Calculated properties

Within PBE, Ga4Zn3Ni7 [No. 146] is found to have a unit-cell parameter a of 10.96 angstrom and a length of lattice vector c of 5.014 angstrom.